First-principles data

Compound; Symmetry; Case; Method; Remark; Mean first-shell distance ⟨R⟩ for the P site [angstrom]
PtP2O2; R-3m; at 3 GPa; r2SCAN+rVV10; doubtful; 2.145
MgSiP2; Cm; -; r2SCAN meta-GGA; -; 2.277
CaP2; P2_1/m; -; DFT (PBEsol); -; 2.791
Li3H3P2; Pm; -; r2SCAN meta-GGA; -; 1.426
Ba2SrMg2P4; C2/m; -; r2SCAN meta-GGA; -; 2.544
Ca4TaNbP6; C2; -; r2SCAN meta-GGA; -; 2.685
InAl2NP2; Cm; -; r2SCAN meta-GGA; -; 2.670